Simulation summary

ordered Ba2Sb0.5P0.5 (space group P4/mmm) by DFT-PBEsol => volume per atom 39.7 A^3/atom
AlN (aluminum nitride) (space group P42/mnm) by DFT-HSE06 => calculated Eg 5.24 eV; vs lab value: AlN (P63mc): band gap 6.02 eV (298 K, direct)
Ag2ZnGeSe4 (space group I-42m) by B3PW91 => calculated Eg 1.08 eV
PdNi2AgIn2 (space group Cmmm) by MACE-MPA-0 (machine-learned potential) => volume per atom 18.5 A^3/atom
PtCu6Zn (space group P4/mmm) by DFT-PBEsol => formation energy per atom -0.11 eV/atom
Zn4HfSn3O12 (space group P-1) by DFT-PBEsol => bulk modulus 186 GPa
CrIr3 (space group R-3m) by BLYP => calculated Eg 0.00 eV
VZr2Se5S (space group Cm) by rVV10 => formation energy referenced to the P-31m phases of VZr2S6 and VZr2Se6 0.451 meV atom⁻¹, Poisson's ratio (Voigt–Reuss–Hill average) 0.264
ordered MgAl1.5In0.5Se4 (space group R-3m) by AK13 => electron effective mass 0.39 m_e
WPt3 (space group Pm-3m) by AM05 => N(E) within ~0.2 eV of EF 1.591 states/eV per atom, Fermi-surface average of vF 2.891 10⁵ m/s
Ti2MoSi6 (space group C222) by DFT-PBEsol => volume per atom 13.6 A^3/atom
Lu10CuAu (space group I4/mmm) by PET-OMat-S (machine-learned potential) => formation energy per atom -0.16 eV/atom